Calculations on MgCdS2 [R3m] (-2% biaxial strain in the (0001) plane) with PET-OMat-S (machine-learned potential) yield a wavenumber of the lowest-lying optical phonon at the Brillouin zone centre (negative if imaginary) of 58.11 cm^-1.